Calculated properties

An F atom (in F5W; bonded to W; F-W 1.89 Å) of the adsorbed product of the step S-H* + WF6 → S-WF5* + HF on Ge(100)-(2×1), with one SH and one H on each dimer, and every SH on the same side of the row (coverage 0.78 per nm²) was studied in HSE06 ΔSCF on r2SCAN+rVV10 geometries (remark: not checked against measurements; the product may have lower forms; less sure, as electrons probably drifted into a level that the hole pulls down), where its F 1s XPS chemical shift referenced to the F atom bonded to W in the free WF6 molecule equals -4.03 eV.

An F atom (bonded to Nb; accepting an H bond from O; one of 5 alike) of intact adsorbed NbF5 on (0001)-oriented α-Al2O3 with its surface hydroxylated to 15.3 bridging OH per nm² (coverage 0.73 per nm²) was studied in HSE06 ΔSCF on r2SCAN+rVV10 geometries (remark: not checked against measurements; a bond of the surface opens; less sure, as electrons probably drifted into a level that the hole pulls down), where its F 1s CLS relative to gas-phase NbF5 (F bonded to Nb, averaged over 5 atoms) equals -2.89 eV.

Within r2SCAN ΔSCF, the complex formed by substitutional Li on the Mg site and substitutional F on the O site (LiMg–FO) in MgO (charge 0, atom: F with 5 Mg at 2.12 to 2.19 Å and 1 Li at 2.34 Å, part of the defect) (remark: such values missed their lab check, which had only other elements) is found to have a F 1s BE shift referenced to the fluorine-on-oxygen defect with charge +1 of -0.69 eV, an initial-state term of ΔEB(F 1s) (reference: F on the O site, defect charge +1) of -0.74 eV and a final-state screening term in ΔEB(F 1s) relative to F_O(q = +1) of 0.05 eV.

Within HSE06 ΔSCF on r2SCAN+rVV10 geometries, an F atom (bonded to Si; F-Si 1.58 Å) of intact adsorbed SiF4 on clean monoclinic ZrO2(-111) surface (coverage 0.75 per nm²) (remark: not checked against measurements; at best metastable, as a reacted form is lower) is found to have a F 1s XPS chemical shift referenced to the F atom bonded to Si in the free SiF4 molecule of -3.18 eV.

An F atom (bonded to B, and to Hf of the surface; one of 2 alike) of intact adsorbed BF3 on bare monoclinic HfO2(-111) (coverage 0.76 per nm²) was studied in r2SCAN ΔSCF on r2SCAN+rVV10 geometries (remark: not checked against measurements), where its F 1s XPS chemical shift referenced to the F atom bonded to B in the free BF3 molecule equals -3.40 eV, its F 1s CLS in the initial-state approximation, relative to F bonded to B in isolated BF3 molecules equals -1.06 eV and its final-state effect on the F 1s core-electron binding energy shift from F bonded to B in gaseous BF3 equals -2.34 eV.

An F atom (bonded to 3 Zn of the surface) of reacted HF (split into F (on Zn) and H (on O)) on wurtzite ZnO(10-10) fluorinated to 11.9 F/nm² (coverage 0.75 per nm²) was studied in PBEsol ΔSCF on r2SCAN+rVV10 geometries (remark: not checked against measurements; the surface is metastable, as it has a lower form; other products may be lower), where its F 1s XPS chemical shift referenced to the F atom bonded to H in the free HF molecule equals -2.98 eV.

Within r2SCAN ΔSCF on r2SCAN+rVV10 geometries, an F atom (bonded to C, and to Ti of the surface; one of 2 alike) of intact adsorbed hexafluorobutadiene on pristine anatase TiO2(101) (coverage 0.86 per nm²) (remark: not checked against measurements; at best metastable, as a reacted form is lower) is found to have a F 1s core-level shift vs. gas-phase C4F6 (F bonded to C, F–C bond length 1.35 Å) of -0.40 eV, an initial-state part of the F 1s shift (relative to F bonded to C in gaseous C4F6, F-C 1.35 Å) of 1.15 eV and a final-state (screening) part of the F 1s shift (relative to F bonded to C in gaseous C4F6, F-C 1.35 Å) of -1.55 eV.

An F atom (bonded to Si of the surface; one of 3 alike) of reacted ClF3 (split into Cl (on Si) and 3 × F (on Si)) on Si(100)-(2×1):Cl with Cl–Si–Si–Cl dimers (coverage 0.85 per nm²) was studied in HSE06 ΔSCF on r2SCAN+rVV10 geometries (remark: not checked against measurements; other products may be lower), where its F 1s CLS relative to gas-phase ClF3 (F bonded to Cl, averaged over 3 atoms) equals -1.40 eV.

Within PBEsol ΔSCF on r2SCAN+rVV10 geometries, an F atom (bonded to La of the surface; accepting 2 H bonds from O) of reacted ClF3 (split into ClF2 (on La) and F (on La)) on hydroxyl-covered hexagonal La2O3(0001) bearing 10.0 OH groups per square nanometer (coverage 0.83 per nm²) (remark: not checked against measurements; one of several forms of this termination; the surface is metastable, as it has a lower form; other products may be lower; a little less sure, as it converged slowly) is found to have a F 1s CLS relative to gas-phase ClF3 (F bonded to Cl, averaged over 3 atoms) of -5.68 eV.

Within PBEsol ΔSCF on r2SCAN geometries, the complex formed by substitutional Ge on the Si site and substitutional F on the C site (GeSi–FC) in 4H-SiC (4H polytype, charge +1, on the C site with 4 Si at 1.89 Å and the Si site with 4 C at 1.89 to 1.90 Å, atom: F with 2 Si at 1.79 to 1.80 Å, part of the defect) (remark: such values missed their lab check, which had only other elements) is found to have a F 1s BE shift referenced to the fluorine-on-carbon defect with charge +1 of -0.01 eV.